Calculated properties

Q: What does r²SCAN+rVV10 give for C12H20CuN12Na2O18 in P-1?
A: The shear modulus is 12.3 GPa, the Young's modulus is 32.9 GPa, the Poisson ratio is 0.33, the density is 2.06 g/cm³, the hydrostatic bulk modulus is 26.2 GPa and the universal anisotropy index is 8.2.

Task: estimate the DFT-r2SCAN result for monoclinic La<sub>2</sub>NiMnO<sub>6</sub>.
Answer: mean spins with what they induce (Ni) 1.82 μB and mean spins with what they induce (Mn) 3.16 μB

Task: estimate the r²SCAN+rVV10 result for Na<sub>2</sub>La<sub>2</sub>PaSe<sub>6</sub> in C2/m.
Answer: nearest neighbours (Pa–Se) 2.85 Å, nearest neighbours (La–Se) 3.00 Å and nearest neighbours (Na–Se) 3.02 Å

Task: estimate the r²SCAN+rVV10 result for Cs<sub>2</sub>CoS<sub>2</sub> in Ibam.
Answer: hole mass (along c) 1.5 m_e, hole mass (along b) 18 m_e and hole mass (along a) 20 m_e

Task: estimate the DFT-r2SCAN result for SrHfTiIr2 in I-4m2 (remark: metallic, and in good metals electrons carry most of the heat).
Answer: bulk over shear modulus 4.69, longitudinal sound speed 3.81 km/s, transverse sound speed 1.55 km/s, mean sound speed 1.76 km/s, Debye temperature 188 K and minimum lattice thermal conductivity 0.50 W/(m K)

Task: estimate the DFT-r2SCAN result for ScZrP in P-62m.
Answer: permittivity at 633 nm (ε1) 0.43 and permittivity at 633 nm (ε2) 33

Task: estimate the DFT-r2SCAN result for Y<sub>3</sub>NiAl<sub>3</sub>Sn<sub>2</sub> in P-62m.
Answer: permittivity at 633 nm (ε1) 5.0 and permittivity at 633 nm (ε2) 20

Task: estimate the DFT-r2SCAN result for SrAg<sub>2</sub>Zn<sub>4</sub> in I4/mmm.
Answer: field gradient Vzz (Zn) -2.26 ×10²¹ V/m², field gradient's asymmetry (Zn) 0.38, quadrupole coupling size (Zn) 6.66 MHz and highest NQR line (Zn) 1.94 MHz